Task: estimate the DFT-HSE06 result for the (100) surface of hashemite (BaCrO4) (13.5 Å thick film).
Answer: surface energy 0.45 J m⁻²

Q: What does optB88-vdW give for a (001)-oriented Sr2CuP2O8 surface (space group C2/m, No. 12) (6.3 Å thick film) (remark: not the ground state; doubtful: it includes the strain energy of another functional's geometry)?
A: The surface energy is 0.57 J m⁻².

Q: What does DFT-PBEsol give for a (010)-oriented Ba2GeBi2 surface (space group C2/m, No. 12) (4.6 Å thick film)?
A: The surface energy is 0.45 J m⁻².

Task: estimate the DFT-r2SCAN result for a (010)-oriented WRuCu2Al6 surface (space group Amm2, No. 38) (8.5 Å thick film).
Answer: surface energy 1.48 J m⁻²